Computed values

compound & system & method & remark & result \\
\hline
monoclinic HfO2(010) between TiN(001) electrodes & model's 7 Hf atoms bonded to five O and one N in the monoclinic HfO2(010) in a stack & PBEsol on r2SCAN geometries & atoms' shifts narrowly missed their lab check; one small model of the interface; the stack has a lower, rebuilt form; the shift's zero is unsure by a few tenths of an eV; the frozen core made Hf's shifts 21% too large in test molecules & initial-state ⟨ΔBE⟩ of Hf 4f vs. the monoclinic HfO2(010) average at 3–5.5 Å from the metal -0.33 eV; minimum initial-state Hf 4f core-level shift relative to the mean line position 3 to 5.5 Å from the metal in monoclinic HfO2(010) -0.53 eV; highest Hf 4f binding energy shift excluding final-state effects, measured from the average line 3 to 5.5 Å away from the metal in monoclinic HfO2(010) -0.05 eV \\
non-crystalline HfO2 layer over a non-crystalline Al2O3 underlayer & model's 14 Hf atoms bonded to six O in the amorphous HfO2 in a stack & PBEsol on HSE06 geometries & atoms' shifts narrowly missed their lab check; one small model of the interface; the frozen core made Hf's shifts 21% too large in test molecules & mean initial-state Hf 4f binding energy shift relative to the average in the amorphous HfO2 interior -0.04 eV; lowest initial-state Hf 4f BE shift with respect to the average line position inside the a-HfO2 -0.37 eV; Hf 4f ΔBE_max (initial state, vs. a-HfO2 interior mean) 0.20 eV \\
amorphous HfO2 and amorphous SiO2 between TiN(001) electrodes with 1.7 more O per nm² & model's 2 Hf atoms bonded to eight O in the amorphous HfO2 in a stack & PBEsol on r2SCAN geometries & atoms' shifts narrowly missed their lab check; one small model of the interface; the shift's zero is unsure by a few tenths of an eV; the frozen core made Hf's shifts 21% too large in test molecules & mean Hf 4f binding energy shift in the initial-state approximation, relative to the average binding energy in amorphous HfO2 at 3–5.5 Å from the metal -0.02 eV; minimum initial-state Hf 4f core-level shift relative to the mean line in amorphous HfO2 3 to 5.5 Å from the metal -0.09 eV; maximum initial-state Hf 4f binding energy minus the mean value in the amorphous HfO2 layer 3–5.5 Å from the metal 0.04 eV \\
HfO2 on InP(001) with In termination & model's 20 Hf atoms bonded to six O in the amorphous HfO2 in a stack & PBEsol on HSE06 geometries & atoms' shifts narrowly missed their lab check; one small model of the interface; the frozen core made Hf's shifts 21% too large in test molecules & mean initial-state Hf 4f binding energy shift relative to the average in the amorphous HfO2 interior -0.13 eV; lowest initial-state Hf 4f BE shift with respect to the average line position inside the a-HfO2 -0.78 eV; Hf 4f ΔBE_max (initial state, vs. a-HfO2 interior mean) 0.70 eV \\
HfO2/Si(001) & model's 17 Hf atoms bonded to six O in the amorphous HfO2 in a stack & PBEsol on HSE06 geometries & atoms' shifts narrowly missed their lab check; one small model of the interface; the frozen core made Hf's shifts 21% too large in test molecules & mean initial-state Hf 4f binding energy shift relative to the average in the amorphous HfO2 interior -0.06 eV; lowest initial-state Hf 4f BE shift with respect to the average line position inside the a-HfO2 -0.48 eV; Hf 4f ΔBE_max (initial state, vs. a-HfO2 interior mean) 0.29 eV \\
amorphous HfO2 on monolayer MoS2 & model's 20 Hf atoms bonded to six O in the amorphous HfO2 in a stack & PBEsol on HSE06+D3(BJ) geometries & atoms' shifts narrowly missed their lab check; one small model of the interface; the frozen core made Hf's shifts 21% too large in test molecules & mean initial-state Hf 4f binding energy shift relative to the average in the amorphous HfO2 interior -0.13 eV; lowest initial-state Hf 4f BE shift with respect to the average line position inside the a-HfO2 -0.84 eV; Hf 4f ΔBE_max (initial state, vs. a-HfO2 interior mean) 0.38 eV \\
monoclinic HfO2(001) between TaC(001) electrodes & model's 3 Hf atoms bonded to six O and one C in the monoclinic HfO2(001) in a stack & PBEsol on r2SCAN geometries & atoms' shifts narrowly missed their lab check; one small model of the interface; the shift's zero is unsure by a few tenths of an eV; the frozen core made Hf's shifts 21% too large in test molecules & initial-state ⟨ΔBE⟩ of Hf 4f vs. the monoclinic HfO2(001) average at 3–5.5 Å from the metal 0.14 eV; minimum initial-state Hf 4f core-level shift relative to the mean line position 3 to 5.5 Å from the metal in monoclinic HfO2(001) 0.06 eV; highest Hf 4f binding energy shift excluding final-state effects, measured from the average line 3 to 5.5 Å away from the metal in monoclinic HfO2(001) 0.28 eV \\
monoclinic HfO2(010) between Pt(111) electrodes & model's 42 Hf atoms bonded to seven O in the monoclinic HfO2(010) in a stack & PBEsol on r2SCAN geometries & atoms' shifts narrowly missed their lab check; one small model of the interface; the shift's zero is unsure by a few tenths of an eV; the frozen core made Hf's shifts 21% too large in test molecules & initial-state ⟨ΔBE⟩ of Hf 4f vs. the monoclinic HfO2(010) average at 3–5.5 Å from the metal 0.04 eV; minimum initial-state Hf 4f core-level shift relative to the mean line position 3 to 5.5 Å from the metal in monoclinic HfO2(010) -0.21 eV; highest Hf 4f binding energy shift excluding final-state effects, measured from the average line 3 to 5.5 Å away from the metal in monoclinic HfO2(010) 0.47 eV \\
non-crystalline HfO2 layer over a non-crystalline In3GaZn2O8 underlayer & model's 4 Hf atoms bonded to eight O in the amorphous HfO2 in a stack & PBEsol on HSE06 geometries & atoms' shifts narrowly missed their lab check; one small model of the interface; the frozen core made Hf's shifts 21% too large in test molecules & mean initial-state Hf 4f binding energy shift relative to the average in the amorphous HfO2 interior -0.01 eV; lowest initial-state Hf 4f BE shift with respect to the average line position inside the a-HfO2 -0.38 eV; Hf 4f ΔBE_max (initial state, vs. a-HfO2 interior mean) 0.48 eV \\
a-HfO2-coated WS2 monolayer & model's 22 Hf atoms bonded to seven O in the amorphous HfO2 in a stack & PBEsol on HSE06+D3(BJ) geometries & atoms' shifts narrowly missed their lab check; one small model of the interface; the frozen core made Hf's shifts 21% too large in test molecules & mean initial-state Hf 4f binding energy shift relative to the average in the amorphous HfO2 interior 0.05 eV; lowest initial-state Hf 4f BE shift with respect to the average line position inside the a-HfO2 -0.46 eV; Hf 4f ΔBE_max (initial state, vs. a-HfO2 interior mean) 0.49 eV \\